Simulation summary

amorphous InGaZnO<sub>4</sub> with a low mass density of 5.24 g cm⁻³, O vacancy (charge +1; the missing O was bonded to 1 Ga and 2 Zn; nearest metals Ga at 1.5 Å, Zn at 1.8 Å, Zn at 2.1 Å, Zn at 3.4 Å and Ga at 3.6 Å) | HSE06 on r²SCAN geometries (remark: not checked against measurements; a learned potential made the glass; this form is never the stable one in HSE06) | standard deviation of the full EPR spectrum due to In, Ga and H hyperfine splittings 42.2 mT | square root of the second central moment of the full EPR spectrum due to In, Ga and H hyperfine interactions without the nucleus contributing most 12.2 mT | effective fraction of the ~170-atom cell over which the spin is delocalised (participation ratio) 0.040
amorphous multicomponent oxide with In, Ga and Zn cations in a mole ratio of 1:2:1, O vacancy (charge +1; the missing O was bonded to 1 In, 2 Ga and 1 Zn; nearest metals Ga at 1.8 Å, In at 1.9 Å, Ga at 2.5 Å, Zn at 2.6 Å and Ga at 3.8 Å) | HSE06 on r²SCAN geometries (remark: not checked against measurements; a learned potential made the glass; this form is never the stable one in HSE06) | standard deviation of the full EPR spectrum due to In, Ga and H hyperfine splittings 123.9 mT | square root of the second central moment of the full EPR spectrum due to In, Ga and H hyperfine interactions without the nucleus contributing most 60.9 mT | effective fraction of the ~170-atom cell over which the spin is delocalised (participation ratio) 0.045